Computed values

Calculations on an O self-interstitial (Oᵢ) in baddeleyite (zirconium oxide) (total magnetic moment 0 μB for q = 0 and 1 μB for q = -1) with DD-r²SCAN (remark: a lower electronic state was found; one charge is never the lowest (negative U); one vibration describes it poorly; such values missed their lab check) yield a Huang Rhys factor (charge 0, from the geometry of charge -1) of 72, an effective phonon energy (charge 0, along the 0/-1 configuration coordinate) of 40 meV and an effective phonon energy (charge -1, along the 0/-1 configuration coordinate) of 30 meV.